## IrYH6 (space group R-3m), (01-12) surface plane
DFT-r2SCAN results
ionization potential: 6.28 eV

## WONI (space group Pnma), (010) surface
r2SCAN+rVV10 results
ionization potential: 6.11 eV

## SnCaTe2 (space group C2/c), (221) surface plane
r2SCAN+rVV10 results
ionization potential: 4.58 eV

## Ga2HgO4 (space group Fd-3m), (100) surface plane
DFT-r2SCAN results
ionization potential: 6.06 eV

## Sn5TiO12 (space group P-421m), (110) surface plane
DFT-r2SCAN results
ionization potential: 7.81 eV

## PbTiO3 (lead titanate) (space group P4122), (001) surface plane
DFT-r2SCAN results
ionization potential: 5.64 eV
experimental value: PbTiO3 (P4mm): ionisation energy 6.9 eV (valence band maximum relative to vacuum)

## ThLi2As2 (space group P-3m1), (0001) surface plane
r2SCAN+rVV10 results
ionization potential: 3.78 eV

## Hg3ZnS4 (space group I-42m), (001) surface
DFT-r2SCAN results
ionization potential: 5.78 eV

## TiCaTeO6 (space group P312), (0001) surface plane
DFT-r2SCAN results
ionization potential: 5.69 eV

## Ga2TlKTe3 (space group C2/m), (001) surface plane
r2SCAN+rVV10 results
ionization potential: 3.47 eV

## Zn2MgO3 (space group R3m), (11-20) surface plane
DFT-r2SCAN results
ionization potential: 5.82 eV

## HfCa2O4 (space group Pbam), (111) surface plane
DFT-r2SCAN results
ionization potential: 4.93 eV